{"formula": "tetragonal perovskite potassium niobate", "case": "chromium at the niobium position (Cr_Nb), doped with 25% chromium", "xc": "r2SCAN+SOC", "total spin magnetic moment of the cell [μB]": 1, "maximum spin magnetic moment on a single atom [μB]": 1.058, "max. abs. orbital moment on a single atom [μB]": 0.020}
{"formula": "Pt9In2Bi", "sg": "P4/mmm", "case": "neutral Pt-on-In antisite, 24-atom cell", "xc": "r2SCAN", "DOS near E_F (about ±0.4 eV) [states/eV per atom]": 0.775}
{"formula": "CaMgAu₂(112̄0) surface", "sg": "#166", "case": "9.3 Å thick", "xc": "HSE06", "remark": "doubtful: it includes the strain energy of another functional's geometry", "γ_surf [J m-2]": 0.8}
{"formula": "ZrSnO4", "sg": "I-4m2", "case": "(100) surface, 4.0 Å film", "xc": "HSE06", "avg. NN distance r_NN [Å]": 1.979, "extent of the slab's atomic coordinates along the surface normal [Å]": 3.375, "shortest interatomic contact [Å]": 1.918}
{"formula": "BaSnNb₂O₈(110) surface", "sg": "#12", "case": "10.0 Å thick", "xc": "HSE06", "E_vac − E_VBM [eV]": 7.6}
{"formula": "Mg₄PdBi(001) surface", "sg": "#15", "case": "7.9 Å thick", "xc": "PBEsol", "γ_surf [J m-2]": 0.9}
{"formula": "ordered InSb₀.₅P₀.₅", "sg": "#115", "xc": "MACE-MPA-0 (machine-learned potential)", "G_Hill [GPa]": 19.05, "E_VRH [GPa]": 50.61, "mixing energy relative to InP and InSb in the F4̄3m structure [meV/atom]": 35.40, "Hill-averaged Poisson ratio": 0.328, "aggregate compressional wave velocity V_P [km s⁻¹]": 3.828, "S-wave velocity of the polycrystalline material [km s⁻¹]": 1.935}
{"formula": "Nb3Te4", "sg": "P63/m", "case": "Br substituting for Te (6-fold site), 1 in 16", "xc": "r2SCAN+D3(BJ)", "DOS near E_F (about ±0.4 eV) [states/eV per atom]": 0.375}
{"formula": "Ga2AlAs2Sb", "sg": "Imm2", "xc": "r2SCAN", "K_0 [GPa]": 66}
{"formula": "Na2SrCoO4", "sg": "I-4", "case": "(100) surface, 5.7 Å film", "xc": "r2SCAN", "EA [eV]": 3.8}
{"formula": "Al₆P₅As", "sg": "#5", "xc": "r2SCAN", "K_0 [GPa]": 88}
{"formula": "CdInAsS", "sg": "#160", "xc": "HSE06", "lattice constant a [Å]": 4.254, "cell length c [Å]": 20.75, "density ρ [g/cm³]": 5.120, "avg. NN distance r_NN [Å]": 2.572, "shortest interatomic contact [Å]": 2.538}
{"formula": "K3ReH6", "sg": "Fm-3m", "case": "Rb substituting for K (6-fold site), 1 in 12", "xc": "r2SCAN", "lattice constant a [Å]": 8.581, "average bond length at the dopant site (6 nearest neighbors) [Å]": 2.537, "per-atom volume change ΔV/V_0 [%]": 1.762}
{"formula": "CaZnGe", "sg": "#187", "case": "neutral missing calcium atom (v_Ca) (site 1 of 2), 36-atom supercell, referenced to the pure elements", "xc": "PET-OMat-S (machine-learned potential)", "formation energy [eV]": 2.7}
{"formula": "CaYAl₂Si₂", "sg": "#12", "xc": "SevenNet-0 (machine-learned potential)", "G_Hill [GPa]": 24.04, "E_VRH [GPa]": 63.17, "C11 [GPa]": 114.2, "C12 [GPa]": 61.01, "C13 [GPa]": 35.16, "C33 [GPa]": 59.76}
{"formula": "TaZn2Ga4", "sg": "I4/mmm", "case": "Tl substituting for Ga, 1 in 16", "xc": "r2SCAN+SOC", "DOS near E_F (about ±0.4 eV) [states/eV per atom]": 0.344}
{"formula": "CuZn3Ga", "sg": "Cmcm", "case": "(100) surface, 6.4 Å film", "xc": "HSE06", "work function φ [eV]": 4.5}
{"formula": "YSc₂Cu(110) surface", "sg": "#63", "case": "8.5 Å thick", "xc": "HSE06", "DOS near E_F (about ±0.2 eV) [states/eV per atom]": 0.849}
{"formula": "NbIr4Al5", "sg": "P4/mmm", "case": "Cd substituting for Al (site 3 of 3), 1 in 20", "xc": "OFR2", "remark": "doubtful: it includes the strain energy of another functional's geometry", "substitution energy E_sub [eV]": 2.7}
{"formula": "YLuTa₂O₈", "sg": "#5", "case": "molybdenum at the tantalum position (Mo_Ta) (site 1 of 2), sublattice concentration 1/4", "xc": "vdW-DF-C09", "total spin magnetic moment of the cell [μB]": 1, "maximum spin magnetic moment on a single atom [μB]": 0.720}
{"formula": "TaFe2Pt", "sg": "I-4m2", "xc": "PBEsol", "magnetic moment per atom [μ_B/atom]": 0.9}
{"formula": "ordered CdS₀.₂Te₀.₈(010) surface", "sg": "#8", "case": "4.5 Å thick", "xc": "PBEsol", "EA [eV]": 3.5}
{"formula": "Co₂ZrSi₂", "sg": "#139", "xc": "r2SCAN", "lattice constant a [Å]": 3.719, "cell length c [Å]": 9.604}
{"formula": "Ti3ZnN", "sg": "P63/mmc", "case": "neutral N-on-Zn antisite, 30-atom cell", "xc": "PBEsol", "DOS near E_F (about ±0.4 eV) [states/eV per atom]": 0.580}